Simulation summary

A Fe-for-Mn substitution in Ni2PtMnN [No. 123] (1 in every 8 substituted) was studied in r²SCAN, where its density of electronic states g(E) within roughly 0.4 eV on either side of the Fermi level equals 0.725 states/eV per atom, its electron spin polarization in an energy window around EF equals -27.08 %, its net magnetic moment of the simulation cell (spin only) equals 6.075 Bohr magnetons and its maximum site-projected spin moment equals 3.285 Bohr magnetons.
Y2Co2Sn [P2/m] was studied in r²SCAN, where its density of electronic states g(E) within roughly 0.4 eV on either side of the Fermi level equals 0.580 states/eV per atom, its electron spin polarization in an energy window around EF equals -14.09 % and its maximum site-projected spin moment equals 1.508 Bohr magnetons.
A Mg-for-Sc substitution in Pt2Hf2Sc [No. 127] (1 in every 6 substituted) was studied in r²SCAN, where its density of electronic states g(E) within roughly 0.4 eV on either side of the Fermi level equals 0.797 states/eV per atom.
AgAu9Mg2 [No. 123] was studied in HSE, where its density of electronic states g(E) within roughly 0.4 eV on either side of the Fermi level equals 0.241 states/eV per atom.
Within r²SCAN, a W-for-Ti substitution in C11b PdTi2 (1 in every 18 substituted) is found to have a density of electronic states g(E) within roughly 0.4 eV on either side of the Fermi level of 0.749 states/eV per atom.
Within rSCAN, substitutional Sn in rhombohedral Bi (1 in every 32 substituted) (remark: doubtful) is found to have a density of electronic states g(E) within roughly 0.4 eV on either side of the Fermi level of 0.228 states/eV per atom.
Within GGA-PBEsol, SrMo6Se8 [R-3] (remark: doubtful: the average over energy may be far from the value at the Fermi level itself, and can even change the other way) is found to have a density of electronic states g(E) within roughly 0.4 eV on either side of the Fermi level of 0.430 states/eV per atom.
SnInNi6 [No. 123] was studied in GGA-PBEsol, where its density of electronic states g(E) within roughly 0.4 eV on either side of the Fermi level equals 1.087 states/eV per atom, its electron spin polarization in an energy window around EF equals -15.06 % and its maximum site-projected spin moment equals 0.156 Bohr magnetons.
Within MS0, B2 AlRh [No. 221] is found to have a density of electronic states g(E) within roughly 0.4 eV on either side of the Fermi level of 0.279 states/eV per atom.
Within r²SCAN, a neutral Se-on-Mo antisite in MoTiSe4 [No. 8] (supercell of 36 atoms) is found to have a density of electronic states g(E) within roughly 0.4 eV on either side of the Fermi level of 0.412 states/eV per atom.
Ga2Sc5Si [No. 69] was studied in r²SCAN, where its density of electronic states g(E) within roughly 0.4 eV on either side of the Fermi level equals 0.995 states/eV per atom.
A Tl-for-Ga substitution in BiGa4In [No. 216] (x_Tl = 25%) was studied in rev-vdW-DF2, where its density of electronic states g(E) within roughly 0.4 eV on either side of the Fermi level equals 0.477 states/eV per atom.
GaIr3Y2 [No. 194] was studied in HSE, where its density of electronic states g(E) within roughly 0.4 eV on either side of the Fermi level equals 0.422 states/eV per atom.
Within GGA-PBEsol, InSrBa2O [No. 123] is found to have a density of electronic states g(E) within roughly 0.4 eV on either side of the Fermi level of 0.636 states/eV per atom.
Within r²SCAN, an As-for-O substitution (site 3 of 3) in SnLa3O3 [No. 2] (1 in every 12 substituted) is found to have a density of electronic states g(E) within roughly 0.4 eV on either side of the Fermi level of 0.192 states/eV per atom.
NiYO3 [No. 62] was studied in DFT-LDA, where its density of electronic states g(E) within roughly 0.4 eV on either side of the Fermi level equals 0.348 states/eV per atom, its electron spin polarization in an energy window around EF equals -6.06 % and its maximum site-projected spin moment equals 0.497 Bohr magnetons. When NiYO3 (phase not stated) is measured, the ordered moment is 1.4 μB (for Ni, Ni2+ site, expanded octahedra, neutron diffraction).
A neutral Sc vacancy in CaScCu2Ge2 [P-3m1] (24-atom cell) was studied in HSE, where its density of electronic states g(E) within roughly 0.4 eV on either side of the Fermi level equals 0.273 states/eV per atom.
Within DFT-LDA, a neutral vacancy on the Al sublattice in AlCu5P [No. 123] (supercell of 28 atoms) is found to have a density of electronic states g(E) within roughly 0.4 eV on either side of the Fermi level of 0.314 states/eV per atom.
A neutral Sb interstitial in NiLaSb2 [No. 129] (supercell of 32 atoms) was studied in r²SCAN, where its density of electronic states g(E) within roughly 0.4 eV on either side of the Fermi level equals 0.474 states/eV per atom.
Within HSE06+D3(BJ), a N-for-Se substitution (site 4 of 8) in Mo2TiWSe8 [No. 8] (1 in every 16 substituted) (remark: doubtful: the cells may differ in a second way, such as a distortion that only some of them made, so their differences needn't come from the stated change) is found to have a density of electronic states g(E) within roughly 0.4 eV on either side of the Fermi level of 0.166 states/eV per atom.
Within HISS, Al2Pt3La [No. 191] is found to have a density of electronic states g(E) within roughly 0.4 eV on either side of the Fermi level of 0.277 states/eV per atom.
Neutral H at an interstitial site in Al2Y6N [No. 225] (supercell of 36 atoms) was studied in HSE, where its density of electronic states g(E) within roughly 0.4 eV on either side of the Fermi level equals 0.673 states/eV per atom.
A neutral vacancy on the B sublattice in Pt6YB2 [No. 191] (supercell of 54 atoms) was studied in HSE, where its density of electronic states g(E) within roughly 0.4 eV on either side of the Fermi level equals 0.273 states/eV per atom.
Within HSE, a Bi-for-Mn substitution in tau-AlMn (1 in every 16 substituted) is found to have a density of electronic states g(E) within roughly 0.4 eV on either side of the Fermi level of 0.391 states/eV per atom, an electron spin polarization in an energy window around EF of -24.19 %, a net magnetic moment of the simulation cell (spin only) of 56.31 Bohr magnetons and a maximum site-projected spin moment of 4.167 Bohr magnetons.